Simulation summary

| crystal | symmetry | system | functional | remark | result |
|---|---|---|---|---|---|
| orthorhombic CaPbGeO$_{4}$ | Fdd2, #43 | - | DFT (r2SCAN) | doubtful: the cell and its end members may not have kept one structure | E$_{mix}$ (ref. Ca$_{2}$GeO$_{4}$ and Pb$_{2}$GeO$_{4}$, both Fddd) -3.356 meV atom⁻¹ |
| orthorhombic Mg$_{2}$Si(001) surface | Pnma, #62 | film 12.0 angstroms in thickness | DFT (r2SCAN) | - | surface energy σ 0.81 J/m² |
| trigonal Rb$_{2}$MgCrH$_{6}$ | P-3m1, #164 | - | hybrid DFT (HSE06) | - | theoretical bandgap energy 2.00 eV |
| rhombohedral Lu$_{4}$Zr$_{3}$TiO$_{14}$ | R-3m, #166 | - | hybrid DFT (HSE06) | - | threshold energy for strong absorption (10 per micrometer) 5.015 eV; spectral reflectance at 589 nm 12.69 %; refractive index at 589 nm 2.107; k at 589 nm 0.000; refractive index at 193 nm 2.459; k at 193 nm 0.585 |